Computed values

- Na4AgI5 (#166): r²SCAN+rVV10 hole mass (harmonic mean over directions) 1.071 m_e
- CaGa4O7 (#15), Se substitutional on O (SeO) (site 1 of 4), 1/14 substitution: MS-B86bl (remark: doubtful: it includes the strain energy of another functional's geometry) substitution energy 3.56 eV
- Zr2AgS4 (#227), Cl substitutional on S (ClS), 1/32 substitution: HSE06 density of states within about 0.4 eV of the Fermi level 0.331 states/eV per atom
- Sr2Pt3AgAl4 (#115), neutral Sr monovacancy (VSr), 30-atom supercell, elemental reference states: PBEsol formation energy 3.15 eV
- BaLa2Zn3 (110) (#123), 8.0 Å thick film: PET-OMAD-S (machine-learned potential) surface energy 0.60 J/m2
- ordered GaTe0.375Se0.375S0.25 (#8), neutral Ga monovacancy (VGa) (site 8 of 8), calculated in a cell of 32 atoms: PBEsol+D3(BJ) computed widest gap near the Fermi level 0.514 eV, computed gap between filled and empty levels 0.000 eV
- CN (#58), Be substitutional on N (BeN), 1/16 substitution: HSE06 lattice constant a 3.868 Å, lattice constant b 5.344 Å, lattice constant c 2.385 Å, mean distance from the doped site to its 3 nearest neighbours 1.689 Å, change in volume per atom 1.581 %
- MnIr3Al2 (10-10) (#164), 14.7 Å thick film: optB88-vdW work function 4.66 eV
- Fe5Ni (#12): HSE03 (remark: not the ground state) net magnetic moment 2.43 μB/atom
- Sr2AuBiO6 (#12), neutral native Bi interstitial (Bi_{i}), calculated in a cell of 50 atoms: r²SCAN net spin moment of the cell 1 μB, largest spin moment on one atom 0.161 μB
- BaMg6AgAu3 (Amm2): PBEsol density of states within about 0.4 eV of the Fermi level 0.498 states/eV per atom, energy of mixing from BaMg6Ag4 and BaMg6Au4 in the P-6m2 structure -6.703 meV/atom
- ScMo2Al2In2 (#44): rVV10 (remark: doubtful: it includes the strain energy of another functional's geometry) energy of mixing from ScMo2Al4 and ScMo2In4 in the I4/mmm structure 52.27 meV/atom
- Zn3CdSSe2Te (Pm): PBEsol volume 24.2 Å³/atom
- Rb2Ag2ZrS2Se2 (C2): r²SCAN computed widest gap near the Fermi level 2.201 eV, computed gap between filled and empty levels 2.201 eV
- KCuS (P63/mmc), Ba substituting for K, 1 in 8: PBEsol+D3(BJ) computed widest gap near the Fermi level 0.447 eV, computed gap between filled and empty levels 0.000 eV
- orthorhombic Cu2GeSe3 (Imm2), Ru substituting for Cu, 1 in 10: HSE12s density of states within about 0.4 eV of the Fermi level 0.183 states/eV per atom
- CaPt4Au8 (#12), Ag substitutional on Au (AgAu) (next to 6 Au and 4 Pt), 1/16 substitution: r²SCAN+SOC (remark: doubtful: it includes the strain energy of another functional's geometry) substitution energy 0.06 eV
- PdCl2, neutral antisite Pd on the Cl sublattice (PdCl) in a sheet, calculated in a cell of 36 atoms: HISS (remark: doubtful) ionization energy 7.31 eV
- Ca2Zn3Ga4Sn (#115), neutral C in an interstitial position (C_{i}), calculated in a cell of 30 atoms: BLYP density of states within about 0.4 eV of the Fermi level 0.286 states/eV per atom
- trirutile NiTa2O6, Sn substitutional on Ta (SnTa), 1/8 substitution: OFR2 (remark: doubtful: it includes the strain energy of another functional's geometry) substitution energy 5.44 eV
- BaPdAg2In4 (R-3m), Fe substituting for Pd, 1 in 4: r²SCAN substitution energy 1.77 eV
- Ca3Ni3Ga8 (P-1), Zn substituting for Ga (7-fold site), 1 in 16: r²SCAN+rVV10 density of states within about 0.4 eV of the Fermi level 0.328 states/eV per atom
- NaC (010) (#71), 8.1 Å thick film: PBEsol computed smallest direct gap 3.117 eV
- Ag3AsO4 (#161), P substitutional on O (PO) (1-fold site), 1/16 substitution: r²SCAN+rVV10 substitution energy 2.37 eV
- SrTeO4 (P2/c), (010) surface, 12.1 Å film: PBEsol+D3(BJ) (remark: doubtful: it includes the strain energy of another functional's geometry) surface energy 0.79 J/m2
- MgAgBi (F-43m): PBEsol (remark: without LO-TO splitting) highest zone-center phonon frequency 163 cm-1
- Ca10InHg5 (#67), far configuration: MS0 density of states within about 0.4 eV of the Fermi level 0.823 states/eV per atom
- Sc2InN3 (100) (#129), 6.4 Å thick film: r²SCAN surface energy 2.38 J/m2
- PdAu8Zn6 (R-3), (0001) surface, 10.6 Å film: HSE06 (remark: doubtful: it includes the strain energy of another functional's geometry) surface energy 0.73 J/m2
- IrCo6Ni5 (Cmmm), Pd substituting for Co (next to 4 Co, 2 Ir and 6 Ni), 1 in 18: SCAN+rVV10 density of states within about 0.4 eV of the Fermi level 0.817 states/eV per atom, spin polarisation near the Fermi level -54.43 %, net spin moment of the cell 44.98 μB, largest spin moment on one atom 2.018 μB
- Co3Ni (100) (#59), 11.9 Å thick film: SevenNet-0 (machine-learned potential) surface energy 1.81 J/m2
- Mg2SiO4 (#227), Mn substitutional on Si (MnSi), 1/8 substitution: HSE06 (remark: doubtful) computed widest gap near the Fermi level 2.333 eV; vs experiment: undoped Mg2SiO4 (forsterite, Pnma): band gap 8.8 eV